Computed values

Task: estimate the DFT-r2SCAN result for ordered In₀.₇₅Ga₀.₂₅Se (space group Cmcm, no. 63).
Answer: E_f -0.6 eV/atom

Q: What does PET-OMAD-S (machine-learned potential) give for Ca2AuBi (space group Fm-3m)?
A: The E_f is -0.8 eV/atom.

Task: estimate the DFT-HSE06 result for Cu₂NaRbSe₂ (space group P3̄m1, no. 164) (remark: doubtful: it includes the strain energy of another functional's geometry).
Answer: E_f -0.8 eV/atom

Q: What does PBEsol+SOC give for CuFrS (space group Cmcm, no. 63) (remark: doubtful: it includes the strain energy of another functional's geometry)?
A: The E_f is -0.7 eV/atom.

Task: estimate the r2SCAN+D3(BJ) result for CdNa₂OTe (space group P4/mmm, no. 123) (remark: doubtful: it includes the strain energy of another functional's geometry).
Answer: E_f -1.2 eV/atom

Q: What does DFT-HSE06 give for BaEu₃Zn₂ (space group P4mm, no. 99)?
A: The E_f is -0.1 eV/atom.

Task: estimate the r2SCAN+D3(BJ)-ATM result for O₂PdTl₂ (space group Cmc2₁, no. 36).
Answer: E_f -0.6 eV/atom

Task: estimate the DFT (LDA) result for C₄NbV₃ (space group Pmmm, no. 47) (remark: doubtful: it includes the strain energy of another functional's geometry).
Answer: E_f -0.5 eV/atom

Q: What does DFT-PBEsol give for AgBaSb (space group P6₃/mmc, no. 194)?
A: The E_f is -0.8 eV/atom.

Task: estimate the r2SCAN+D3(BJ)-ATM result for ordered Cs₀.₅Li₀.₅I (space group Immm, no. 71) (remark: doubtful: it includes the strain energy of another functional's geometry).
Answer: E_f -1.8 eV/atom

Task: estimate the DFT-r2SCAN result for Cl₄LaSe₄Th (space group C2, no. 5) (remark: doubtful: it includes the strain energy of another functional's geometry).
Answer: E_f -1.8 eV/atom

Task: estimate the DFT-HSE06 result for Sb₂Ta (space group Immm, no. 71).
Answer: E_f 0.5 eV/atom

Q: What does PET-OMAD-S (machine-learned potential) give for Si₇Sn₅ (space group P3m1, no. 156)?
A: The E_f is 0.2 eV/atom.

Q: What does DFT-r2SCAN give for In₃IrPdTi₃ (space group P6̄, no. 174)?
A: The E_f is -0.5 eV/atom.

Task: estimate the WC result for Ca2CN2Cl2 (space group C2/m) (remark: doubtful: it includes the strain energy of another functional's geometry).
Answer: E_f -1.6 eV/atom

Task: estimate the DFT (LDA) result for ordered SnS₁.₂₅Te₀.₇₅ (space group P3m1, no. 156) (remark: doubtful: it includes the strain energy of another functional's geometry).
Answer: E_f -0.3 eV/atom